Computed values

Crystal, Symmetry, System, Theory, Remark, Magnetic moment [μB per atom]
V3PO7, R3m, "(11-20) surface, 12.0 Å film", HISS, -, 0.55
CrAsTe(100), "Pca2_1, No. 29", film 12.6 angstroms in thickness, SCAN+rVV10, -, 1.00
SrPb3Cu2O6, C2, -, vdW-DF-cx, -, 0.00
Pt7Rh3, -, "thin (100)-oriented layer, t_film ≈ 14 Å, surface ∥ parent {110}_cubic, outermost Pt → Ru", PBEsol, -, 0.15
PrKTe2(11-20), "R-3m, No. 166", film 4.6 angstroms in thickness, HSE06+SOC, -, 0.48
MnSeTe, "P3m1, No. 156", "two-dimensional crystal, 1 ML", rVV10, -, 0.95
Ni4PdCo(11-20), "P3m1, No. 156", film 3.8 angstroms in thickness, HSE06, "doubtful: the run may have ended in a false, metastable or unconverged electronic or spin state", 1.07
MnCuCs2I2Cl4, "Fmmm, No. 69", -, PBEsol, -, 0.40
rock-salt neptunium monoselenide, -, -, LDA, -, 2.00
Ir7Co3Fe2, "Cmmm, No. 65", -, PBEsol, -, 0.57
KMnCl3, P4/mbm, -, DD-r2SCANH, not the ground state, 1.00
1T-vanadium dibromide, -, "two-dimensional crystal, 2L", LAK, not the ground state, 1.00
ZrCr2S4, "C2/m, No. 12", -, HSE06, -, 0.92
CoYSb2, "P4/nmm, No. 129", -, optB88-vdW, -, 0.22
Ni5Cu, P4/mmm, "(101) surface, 9.6 Å film", LDA, -, 0.48
hexagonal cesium trichlorovanadate(II), "P6_3/mmc, No. 194", "(10-10) face, film 12.4 angstroms in thickness", HISS, not the ground state, 0.60